DFT results

| compound | system | functional | Al–N distance (bond formed in the reaction) [Å] | bond order (Mayer) of the Al–N bond formed on going from reactants to products |
|---|---|---|---|---|
| product complex of the gas-phase ligand exchange Nb((CH3)3CN)(N(CH3)2)3 + Al(CH3)2Cl → Nb((CH3)3CN)(N(CH3)2)2Cl + Al(N(CH3)2)(CH3)2 | 2S+1 = 1 | ωB97X-D3(BJ) | 1.94 | 0.59 |